DFT results

1. Ir30Ta45N25 as a non-crystalline solid, formed by rapid cooling of the melt: DFT-PBEsol (remark: a learned potential made the glass) typical distance from each N atom to its closest N neighbor 2.66 Å, typical distance from N to its nearest Ir neighbor 3.17 Å, typical distance from N to its nearest Ta neighbor 2.04 Å, typical distance from each Ir atom to its closest Ir neighbor 2.62 Å, typical distance from Ir to its nearest Ta neighbor 2.57 Å, typical distance from each Ta atom to its closest Ta neighbor 2.91 Å
2. Ta72Si18N10 as a non-crystalline solid, formed by rapid cooling of the melt: DFT-PBEsol (remark: a learned potential made the glass) typical distance from each N atom to its closest N neighbor 3.20 Å, typical distance from N to its nearest Si neighbor 3.34 Å, typical distance from N to its nearest Ta neighbor 2.07 Å, typical distance from each Si atom to its closest Si neighbor 3.05 Å, typical distance from Si to its nearest Ta neighbor 2.54 Å, typical distance from each Ta atom to its closest Ta neighbor 2.76 Å